Simulation summary

Within r2SCAN+rVV10, CuLaRaS3 (space group Cmcm, orthorhombic) is found to have a formation energy of -1.96 eV per atom.
Zr2Ac2O7 (space group Fd-3m, cubic) was studied in r²SCAN, where its formation energy equals -3.77 eV per atom.
Within r²SCAN, ZrAu4Zn3 (space group R-3m) is found to have a formation energy of -0.34 eV per atom.
PtLuGe (space group Pnma, orthorhombic) was studied in r²SCAN, where its formation energy equals -1.18 eV per atom.
Within r²SCAN, Zn3IrNi2La3 (space group P-62m, hexagonal) is found to have a formation energy of -0.43 eV per atom.
Within r²SCAN, InScTl2F6 (space group R-3, rhombohedral) is found to have a formation energy of -2.82 eV per atom.
Within r²SCAN, Au5Ag2Mg (space group I4/mmm, tetragonal) is found to have a formation energy of -0.24 eV per atom.
Fe9Mo2Zr (space group R-3m, rhombohedral) was studied in r²SCAN, where its formation energy equals 0.07 eV per atom.
C6H13Cl2Fe2NO11 (space group Cc) was studied in r2SCAN+U+rVV10, where its formation energy equals -0.96 eV per atom.
UNaS3 (space group P21/m, monoclinic) was studied in r2SCAN+rVV10, where its formation energy equals -1.45 eV per atom.
Within r²SCAN, V2PaBiO8 (space group I-4m2, tetragonal) is found to have a formation energy of -2.66 eV per atom.
Within r²SCAN, ZnCuSe2 (space group R3m, rhombohedral) is found to have a formation energy of -0.49 eV per atom.
CuMg2Nb2O8 (space group C2/c) was studied in r²SCAN, where its formation energy equals -2.59 eV per atom.
CaFe2O2(AsO4)2 (space group C2/m) was studied in r2SCAN+U, where its formation energy equals -1.63 eV per atom.
Within r2SCAN+rVV10, C30H28F4N12O6 (space group P-1) is found to have a formation energy of -0.25 eV per atom.
ZrCeCa2As4 (space group P2/m, monoclinic) was studied in r²SCAN, where its formation energy equals -1.45 eV per atom.